| formula | space group | system | functional | remark | result |
|---|---|---|---|---|---|
| kesterite Cu2ZnGeS4 | I-4 | B substituting for Ge, 1 in 4 | hybrid DFT (HSE06) | doubtful | net spin magnetisation per cell 0.250 μB; largest local magnetic moment (spin contribution) 0.045 μB |
| CrVO4-type InO4P | - | Ge atom occupying an In lattice site (GeIn), substitution level 1/6 | DFT-PBEsol | - | net spin magnetisation per cell 0.926 μB; largest local magnetic moment (spin contribution) 0.244 μB |
| O4PtTi | I4_1md | N atom occupying an O lattice site (NO) (next to 2 Pt and 1 Ti), substitution level 1/24 | DFT-PBEsol | - | net spin magnetisation per cell 1 μB; largest local magnetic moment (spin contribution) 0.499 μB |
| CaO8TeZr2 | Cmmm | P atom occupying an O lattice site (PO) (next to 1 Ca, 1 O and 2 Zr), doped with 12.5% phosphorus | LDA (VWN) | - | net spin magnetisation per cell 1 μB; largest local magnetic moment (spin contribution) 0.433 μB |
| O2Si | I-42d | Li atom occupying a Si lattice site (LiSi), doped with 6.25% lithium | DFT (LDA) | - | net spin magnetisation per cell 3 μB; largest local magnetic moment (spin contribution) 0.590 μB |
| Bi4GeS7 | Cm | neutral Bi vacancy defect (VBi) (site 4 of 4), calculated in a cell of 36 atoms | r2SCAN+rVV10 | - | net spin magnetisation per cell 1 μB; largest local magnetic moment (spin contribution) 0.196 μB |
| cubic La2O3 | - | Cd atom occupying a La lattice site (CdLa) (site 1 of 2), substitution level 1/16 | TASK | - | net spin magnetisation per cell 0.995 μB; largest local magnetic moment (spin contribution) 0.124 μB |
| 8H-CSi | - | Mn atom occupying a Si lattice site (MnSi) (site 2 of 4), doped with 12.5% manganese | DFT-PBEsol | doubtful: the moment doesn't fit the electron count, so bands are partly filled on this k-mesh | net spin magnetisation per cell 1.765 μB; largest local magnetic moment (spin contribution) 1.804 μB |
| GaAl3As4 | R3m | Pb substituting for Al (site 4 of 6), 1 in 18 | BLYP | doubtful | net spin magnetisation per cell 0.201 μB; largest local magnetic moment (spin contribution) 0.022 μB |
| 2H-NbSe2 | P6_3/mmc | Ti atom occupying a Nb lattice site (TiNb), substitution level 1/8 | hybrid DFT (HSE06) | - | net spin magnetisation per cell 5 μB; largest local magnetic moment (spin contribution) 0.702 μB; spin polarisation near the Fermi level -43.82 % |
| MgO6SiY2 | R-3 | neutral Si vacancy defect (VSi), calculated in a cell of 40 atoms | DFT-PBEsol | - | net spin magnetisation per cell 4 μB; largest local magnetic moment (spin contribution) 0.423 μB |
| ordered Sc0.625Al0.375N | P-4 | C atom occupying a N lattice site (CN) (next to 2 Al and 2 Sc), substitution level 1/16 | TASK | - | net spin magnetisation per cell 1 μB; largest local magnetic moment (spin contribution) 0.401 μB |
| Ga2Te5 | I4/m | Cu atom occupying a Te lattice site (CuTe) (4-fold site), substitution level 1/20 | DFT (r2SCAN) | - | net spin magnetisation per cell 1 μB; largest local magnetic moment (spin contribution) 0.242 μB |
| C2N2NiS2 | C2/m | neutral interstitial C (C_i), calculated in a cell of 42 atoms | rVV10 | - | net spin magnetisation per cell 10 μB; largest local magnetic moment (spin contribution) 1.339 μB |
| ordered InP0.125As0.375Sb0.5 | R3m | neutral interstitial P (P_i), calculated in a cell of 48 atoms | B1WC | - | net spin magnetisation per cell 1 μB; largest local magnetic moment (spin contribution) 0.299 μB |
| Ga2GeNa2S6 | Fdd2 | neutral interstitial Na (Na_i), calculated in a cell of 44 atoms | DFT (LDA) | doubtful | net spin magnetisation per cell 0.000 μB; largest local magnetic moment (spin contribution) 0.000 μB |
| O2Ti-II | - | Cu atom occupying a Ti lattice site (CuTi), substitution level 1/8 | mBEEF | - | net spin magnetisation per cell 1.002 μB; largest local magnetic moment (spin contribution) 0.509 μB |
| AgF6Na | R-3 | Mg atom occupying a Na lattice site (MgNa), substitution level 1/4 | OFR2 | - | net spin magnetisation per cell 1 μB; largest local magnetic moment (spin contribution) 0.128 μB |
| Cs2MnCl6 | Fm-3m | neutral Cs vacancy, 36-atom cell | DFT-PBEsol | - | net spin magnetisation per cell 13 μB; largest local magnetic moment (spin contribution) 2.753 μB |
| CaCuO4Pt | Imma | F atom occupying an O lattice site (FO) (4-fold site), substitution level 1/16 | DFT (r2SCAN) | - | net spin magnetisation per cell 3 μB; largest local magnetic moment (spin contribution) 0.564 μB |
| CaFH2Rb | P4/mmm | Ba atom occupying a Rb lattice site (BaRb), substitution level 1/6 | DD-r2SCANH | doubtful | net spin magnetisation per cell 0.000 μB; largest local magnetic moment (spin contribution) 0.000 μB |
| ordered KLiSe0.5Te0.5 | P4mm | Bi atom occupying a Te lattice site (BiTe), substitution level 1/4 | AK13 | - | net spin magnetisation per cell 1 μB; largest local magnetic moment (spin contribution) 0.361 μB |
| SrVO3 | P21/m | Bi substituting for V, 1 in 6 | DFT (r2SCAN) | - | net spin magnetisation per cell 4 μB; largest local magnetic moment (spin contribution) 0.763 μB |
| Cr2MnS4 | P-1 | neutral S vacancy defect (VS) (4-fold site), calculated in a cell of 28 atoms | DFT-PBEsol | - | net spin magnetisation per cell 0.000 μB; largest local magnetic moment (spin contribution) 3.708 μB |
| Ba3O6V | Cmc2_1 | Cs atom occupying a Ba lattice site (Cs_Ba) (7-fold site), doped with 16.7% cesium | r2SCAN+D3(BJ) | doubtful: the cells may differ in a second way, such as a distortion that only some of them made, so their differences needn't come from the stated change | net spin magnetisation per cell 1 μB |
| 6H-SZn | - | Au atom occupying a Zn lattice site (AuZn) (site 1 of 3), substitution level 1/24 | DFT (r2SCAN) | doubtful: the moment doesn't fit the electron count, so bands are partly filled on this k-mesh | net spin magnetisation per cell 0.778 μB; largest local magnetic moment (spin contribution) 0.200 μB |
| La2O9SiTi2 | C2/m | Cd atom occupying a Ti lattice site (CdTi) (site 1 of 2), substitution level 1/4 | DFT (r2SCAN) | - | net spin magnetisation per cell 2 μB; largest local magnetic moment (spin contribution) 0.369 μB |
| As4BeCdGe2 | I-4 | Sb atom occupying a Ge lattice site (SbGe) (site 1 of 2), substitution level 1/10 | r2SCAN+rVV10 | doubtful: the moment doesn't fit the electron count, so bands are partly filled on this k-mesh | net spin magnetisation per cell 0.666 μB; largest local magnetic moment (spin contribution) 0.056 μB |
| AuNa2O2Rb | Pnnm | Pb atom occupying a Na lattice site (PbNa), substitution level 1/16 | AM05 | - | net spin magnetisation per cell 0.999 μB; largest local magnetic moment (spin contribution) 0.192 μB |
| NiO6V2 | C2/c | neutral interstitial O (O_i), calculated in a cell of 36 atoms | DFT (r2SCAN) | - | net spin magnetisation per cell 8 μB; largest local magnetic moment (spin contribution) 1.662 μB |
| S4SnTi | P-3m1 | Al atom occupying a Ti lattice site (AlTi), doped with 12.5% aluminum | r2SCAN+D3(BJ) | doubtful | net spin magnetisation per cell 0.996 μB |
| wurtz-stannite Ag2CdS4Si | - | vanadium atom occupying a Cd lattice site, substitution level 1/4 | BEEF-vdW | - | net spin magnetisation per cell 3 μB; largest local magnetic moment (spin contribution) 2.529 μB |